Computed values

## Ga diffusion along the Σ11 (113)[1-10] symmetric tilt grain boundary in fcc Ir
RPBE results
remark: the same calculation in r2SCAN missed its lab check
energy of substitutional Ga relative to the lowest-energy Ga configuration there: 0.00 eV
relative energy of the substitutional Ga–vacancy pair on Ir sites, referenced to the most stable Ga state there: 1.05 eV